DFT results

## CaRu2Si2 (Fddd)
r2SCAN meta-GGA results
mean interband ε2 from 800 to 2500 nm: 21

## ordered W0.75Mo0.25Cr (P4/mmm)
r2SCAN meta-GGA results
mean interband ε2 from 800 to 2500 nm: 49

## Sr2Pd6P (C2/m)
r2SCAN meta-GGA results
mean interband ε2 from 800 to 2500 nm: 28

## YZrGa6 (P4/mmm)
r2SCAN meta-GGA results
mean interband ε2 from 800 to 2500 nm: 38

## AgAu4In (Cmmm)
r2SCAN meta-GGA results
mean interband ε2 from 800 to 2500 nm: 23

## Sc3Mg2Ga4 (C2/m)
r2SCAN meta-GGA results
mean interband ε2 from 800 to 2500 nm: 36

## Nb3AuSn (P21/m)
r2SCAN meta-GGA results
mean interband ε2 from 800 to 2500 nm: 47

## Hf4CAs2N (P-3m1)
r2SCAN meta-GGA results
mean interband ε2 from 800 to 2500 nm: 21

## CaLa5Ir4 (C2/m)
r2SCAN meta-GGA results
mean interband ε2 from 800 to 2500 nm: 30

## ZrPt4 (Imma)
r2SCAN meta-GGA results
mean interband ε2 from 800 to 2500 nm: 41

## ordered BaPd3Sn0.5Si0.5 (C2/m)
r2SCAN meta-GGA results
mean interband ε2 from 800 to 2500 nm: 20

## Rb5GaAs2 (R-3m)
r2SCAN+rVV10 results
mean interband ε2 from 800 to 2500 nm: 4.0

## La2PdSn2 (C2/m)
r2SCAN meta-GGA results
mean interband ε2 from 800 to 2500 nm: 23

## Zr10Sn3Bi3 (P-62m)
r2SCAN meta-GGA results
mean interband ε2 from 800 to 2500 nm: 31

## Y2ZrSb3 (I4/mmm)
r2SCAN+rVV10 results
mean interband ε2 from 800 to 2500 nm: 10

## Ti2Fe3 (I4/mmm)
r2SCAN meta-GGA results
mean interband ε2 from 800 to 2500 nm: 36